Computed values

r2SCAN+rVV10 gives AgLa5Te4 (Immm) a G-modulus of 25 GPa and a Young's modulus of 67 GPa.

r2SCAN gives Hf2ZrC2 (C2/m) a D_calc of 10.33 g/cm3, an E_compound − E_competing phases of -1 meV atom⁻¹, a cohesive energy of 7.68 eV per atom and a density of states at the Fermi level of 0.35 per eV per atom.

r2SCAN predicts that TcZr (Pm-3m) has an atomic volume of 18 Å3/atom.

r2SCAN gives the Al4Tb (001) surface (Imma) a surface formation energy of 1.3 J/m2.

r2SCAN predicts that the Co5Ga2Sm2 (10-11) surface (R-3m) has a surface formation energy of 1.5 J/m2.

r2SCAN+U predicts that F48Ga7IrSc8 (R-3) (ISPIN = 1) has an atomic volume of 13 Å3/atom.

the study of a defect (r2SCAN, against HSE06's band edges) predicts that Se_{i} in pyrochlore LHO has a defect formation energy at mid-gap under the most favorable growth conditions of 4.88 eV and a midgap interstitial formation energy E_form relative to the elemental phase of 4.88 eV.

PET-OMAD, anharmonic (SCPH), static frequency at 300 K, on a structure that the potential relaxed and DFT didn't gives Ba2HfTiO6 (Fm-3m) (temperature: 300) a lowest static optical phonon frequency at Γ (SCPH, ML potential, 300 K) of 118 cm-1.

r2SCANh gives alpha-PbO2 (Pbcn) a net spin moment of 0.0 μB/atom.

r2SCAN gives BiMg2N (P63/mmc) a theoretical E_gap of 0.0 eV.

r2SCAN (on a learned potential's structures, which DFT didn't relax again where its forces were small, with any size correction from that potential's own relaxations) predicts that Ga2O5Sr2 (Pbca) (remark: here with no correction for the supercell's size) has a 3D percolation barrier for interstitial H migration of 0.939 eV.

RPBE predicts that the Al6CuRu5 (011) surface (Immm) has an E_vac − EF of 4.3 eV.

r2SCAN gives OsTa5 (C2/m) an atomic volume of 17 Å3/atom.

r2SCAN gives V5Mn6Ga (Immm) a net spin moment of 0.4 μB/atom.

r2SCAN gives the (100) surface of CaTi2SnO6 (Amm2) a surface formation energy of 1.0 J/m2.

r2SCAN gives the Hg2Th (0001) surface (P63/mmc) a surface formation energy of 1.2 J/m2.